{"compound": "aqueous [Cr(HO2)3(H2O)3]", "system": "octahedral, quartet, ligand bound by 3 O, protonated at O ×3; ligand, in any protonation state: peroxide", "method": "B3LYP-D4/C-PCM with no outer waters", "minimum Cr–O_ligand bond length [Å]": 1.927, "longest bond length from Cr to the ligand's O [Å]": 1.932, "distance from Cr to the nearest coordinated water oxygen [Å]": 2.093, "longest Cr–O(aqua) distance [Å]": 2.099}